Simulation summary

compound, system, theory, remark, force pulling the AlF3 back (at 15.09 fs) [eV/Å], force pulling the AlF3 back (at 37.54 fs) [eV/Å], force pulling the AlF3 back (at 79.54 fs) [eV/Å], force pulling the AlF3 back (at 145.54 fs) [eV/Å], force pulling the AlF3 back (at 223.53 fs) [eV/Å]
fluorinated (0001) surface of α-Al2O3 with 15.3 bridging F per nm², "recoil ejection of AlF3 from the surface, kick along the outward normal to the group AlF3 as a whole with ligands that it shared with its neighbours, which has 3 Al-O and 3 F-Al bonds to the surface and whose Al lies 0.84 Å below the highest atom, 1.37 nm² cell at 0 K, one trajectory after a recoil of 6.572 eV", r²SCAN molecular dynamics, "may be off, as the trajectory didn't conserve energy well", 6.79, 3.49, 0.47, 0.18, 0.21